cubic scandium sesquioxide (space group Ia-3), N replacing O, net spin 1 μB at charge 0 and 0 μB at charge -1 by DD-r2SCAN (remark: such barriers missed their lab check, and real ones can be far lower) -> classical barrier for electron capture at charge state 0 (configuration-coordinate diagram) 1.47 eV, nonradiative electron capture barrier in the Marcus approximation, charge state 0 before capture 1.47 eV, classical hole capture barrier at charge -1 from the configuration coordinate diagram 0.71 eV, Marcus barrier for valence-band hole capture by the -1 charge state 0.55 eV
α-quartz silicon(IV) oxide (space group P3221), interstitial H next to N replacing O, net spin 1 μB at charge +1 and 0 μB at charge 0 by r2SCAN (remark: from an extrapolated curve; such barriers missed their lab check, and real ones can be far lower) -> classical hole capture barrier at charge 0 from the configuration coordinate diagram 0.08 eV, Marcus barrier for valence-band hole capture by the 0 charge state 0.10 eV
tetragonal hafnium(IV) silicate (space group I41/amd), N replacing O, net spin 0 μB at charge +1 and 1 μB at charge 0 by r2SCAN (remark: one charge is never the lowest (negative U); the same atoms are lower as another defect; the spin is unsure; a lower electronic state was found; one vibration describes it poorly; such barriers missed their lab check, and real ones can be far lower) -> classical hole capture barrier at charge 0 from the configuration coordinate diagram 0.59 eV
baddeleyite-type hafnium(IV) oxide, O self-interstitial next to interstitial H, net spin 0 μB at charge +1 and 1 μB at charge 0, in a metastable form at charge 0 by HISS (remark: a lower electronic state was found; one charge is never the lowest (negative U); the host also self-traps holes; such barriers missed their lab check, and real ones can be far lower) -> classical hole capture barrier at charge 0 from the configuration coordinate diagram 0.00 eV
diamond cubic elemental silicon, substitutional Zn impurity next to a substitutional In impurity, net spin 1 μB at charge 0 and 0 μB at charge -1 by HSE06 (remark: from an extrapolated curve; such barriers missed their lab check, and real ones can be far lower) -> classical barrier for electron capture at charge state 0 (configuration-coordinate diagram) 1.70 eV
monoclinic zirconium(IV) oxide (space group P21/c), O self-interstitial, net spin 0 μB at charge 0 and 1 μB at charge -1 by HSE06 (remark: a lower electronic state was found; one charge is never the lowest (negative U); one vibration describes it poorly; the host also self-traps holes; such barriers missed their lab check, and real ones can be far lower) -> classical hole capture barrier at charge -1 from the configuration coordinate diagram 0.00 eV
wurtzite gallium mononitride, vacancy on the N sublattice next to P replacing N, net spin 0 μB at charge +3 and 1 μB at charge +2 by HSE06 (remark: one charge is never the lowest (negative U); from an extrapolated curve; such barriers missed their lab check, and real ones can be far lower) -> classical barrier for electron capture at charge state +3 (configuration-coordinate diagram) 1.01 eV
α-Al2O3 (space group R-3c), In on Al's site, net spin 1 μB at charge +1 and 0 μB at charge 0 by HISS (remark: from an extrapolated curve; such barriers missed their lab check, and real ones can be far lower) -> classical hole capture barrier at charge 0 from the configuration coordinate diagram 0.09 eV, Marcus barrier for valence-band hole capture by the 0 charge state 0.10 eV